With r²SCAN + Kubo-Greenwood on PBEsol geometries, we obtain for randomly placed Si atoms on Ta sites in Ta in Im-3m (6.0 per 100 lattice sites, atoms at rest, averaged over directions) (remark: not checked against measurements) a residual resistivity of 32.2 μΩ cm and a residual resistivity per defect concentration of 5.4 μΩ cm per % of sites. Calculations on one CO molecule in compacted amorphous SiO2 (at the migration bottleneck of one glass model, inside a ring with 8 Si and 8 O members, centred 1.67 Å from the nearest atom before gas insertion, tightest contact 2.42 Å from guest C to host O) with r²SCAN on r²SCAN+rVV10 geometries (remark: not checked against measurements; the glass is a bond-switching model) yield a barrier to permeation (highest point of the easiest path through the glass, relative to the free gas) of 1.91 eV and a barrier to diffusion (highest point of the easiest path through the glass, relative to the lowest site) of 1.84 eV. Calculations on an isolated slab with 3 metal-atom layers built from bulk P21/c Hf0.5Zr0.5O2 in the (011) orientation (alternately stacked hafnium and zirconium planes, uncoated) with r²SCAN+rVV10 (remark: not checked against measurements) yield an effective coordination number in cation layer 1 (counted from the face with the higher vacuum level) of 5.0, an effective coordination number in cation layer 2 (counted from the face with the higher vacuum level) of 5.8 and an effective coordination number in cation layer 3 (counted from the face with the higher vacuum level) of 4.5. Calculations on a Ga atom (bonded to 5 O; 3.70 Å from the defect) at an O vacancy holding two H (charge +2; as one H on metal and a hydroxyl; the missing O was bonded to 3 Ga; nearest metals Ga at 2.0 Å, Ga at 2.2 Å, Ga at 2.6 Å, Ga at 3.2 Å and Ga at 3.4 Å) in a-In-Ga-O (cation ratio In:Ga = 1:5) with LAK on r²SCAN geometries (remark: such values missed their lab check; a learned potential made the glass) yield a quadrupole coupling C_Q of ⁷¹Ga of 20.4 MHz. With r²SCAN on HSE06 geometries, we obtain for S on Si's site next to interstitial O in diamond cubic Si in Fd-3m (charge +1, spin 1/2, about C1 symmetry, nucleus: Si with 4 Si at 2.35 to 2.36 Å, 3.64 Å from the atom with the most spin) (remark: the isotropic part lacks core polarization) an isotropic ²⁹Si hyperfine coupling a of -34.5 MHz and an axial ²⁹Si hyperfine coupling b (A∥ = a + 2b) of -2.67 MHz. Calculations on gaseous TeMe (name: methyltellurium) with binary-encounter-Bethe (BEB) theory on Hartree-Fock orbitals with an ωB97M-V threshold (remark: not checked against measurements) yield a total electron-impact ionization cross section at 70 eV of 8.38 Å², a total electron-impact ionization cross section at 100 eV of 7.70 Å², a total electron-impact ionization cross section at 200 eV of 5.65 Å², a total electron-impact ionization cross section at 500 eV of 3.12 Å² and a total electron-impact ionization cross section at 1000 eV of 1.85 Å². With PBE0-D3(BJ), we obtain for gaseous In(OSiMe3)3 a In-O distance (centre to ligand) of 1.961 Å, an intrinsic atomic orbital charge on the central In of 1.37 e and a Bader charge on the central In of 1.89 e. Calculations on the reaction RuCpEt(CO)2 → Ru(C5H5)Et(CO)* + CO (RuCpEt(CO)2 = dicarbonyl(cyclopentadienyl)(ethyl)ruthenium) on amorphous Si3N4 with 4.3 NH2 and 4.3 NH per nm² (1.16 nm² cell, gas at 10 Pa) with transition-state theory on r²SCAN+rVV10 (remark: this method missed its lab check on sticking probabilities; an approximate top, which may be no true saddle; its edge-sharing tetrahedra may be unusually reactive; one patch of a glass that a learned potential made; the slab has a lower form; with estimated vibrations) yield a log10 of the prefactor of the reaction from the adsorbed state in s⁻¹ (250 °C) of 13.3 and a log10 of the rate constant of the reaction from the adsorbed state in s⁻¹ (250 °C) of -7.7. With r2SCAN meta-GGA, we obtain for Al migration by the vacancy mechanism in Nb2N in P-31m (on Nb's site, paired with a vacancy of Nb) a Bader charge of Al (at the transition state) of 1.34 e, a magnetic moment of Al (at the transition state) of 0.0 μB, a relaxation volume (at the transition state) of -4.6 Å³, a shortest Al-N distance (at the transition state) of 2.04 Å and a shortest Al-Nb distance (at the transition state) of 2.65 Å. With transition-state theory on r²SCAN+rVV10, we obtain for tetrakis(dimethylamido)hafnium adsorbed on a full inhibitor layer of acetic acid (bound by AcOH → C2H3O2* + ½ H2; 7.6 per nm²), less one molecule per cell, on Ru(0001) (clean surface) (at a gas pressure of 10 Pa, in a 1.57 nm² simulation cell) (remark: not checked against measurements; with estimated vibrations) a log10 of the equilibrium fractional coverage by the intact molecule, ignoring reactions (250 °C) of -10.2. Calculations on an O atom (bonded to 2 In, 1 Ga and 1 Zn; 3.01 Å from the defect) at an O vacancy (charge 0; the missing O was bonded to 2 Ga and 1 Zn; nearest metals Zn at 1.4 Å, Ga at 1.7 Å, Ga at 2.8 Å, Ga at 3.6 Å and In at 3.7 Å) in a-InGaZnO4 (low density, 5.24 g/cc) with HSE06 on r²SCAN geometries (remark: such values missed their lab check; a learned potential made the glass) yield a quadrupole coupling C_Q of ¹⁷O of -3.10 MHz. With GGA-PBEsol, we obtain for polar orthorhombic (Pca21) Hf0.5Zr0.5O2 with Al on 12.5% of the cation sites and Nb on 12.5% of the cation sites (stress-free, one quasi-random Hf12Zr12Al4Nb4O64 cell, single domain, axis 1 the long one and 3 along the polarization as counted from fluorite) (remark: not checked against measurements; uncertain, as one strain is very soft) a piezoelectric constant d31 of -15.0 pm/V, a piezoelectric constant d32 of -1.8 pm/V, a piezoelectric constant d15 of -12.3 pm/V and a piezoelectric constant d24 of 5.7 pm/V.